amorphous InGaZnO4, Zn atom (bonded to 4 O; 2.16 Å from the defect) at an O vacancy holding two H (charge 0; as two H on metals; the missing O was bonded to 1 In, 1 Ga and 1 Zn; nearest metals Ga at 1.8 Å, Zn at 2.2 Å, In at 2.3 Å, Zn at 2.8 Å and Ga at 3.6 Å) by HSE06 on r2SCAN geometries (remark: such values missed their lab check; a learned potential made the glass; includes a lasting rearrangement of the glass; the sign means little, as η is near 1) -> ⁶⁷Zn C_Q -20.2 MHz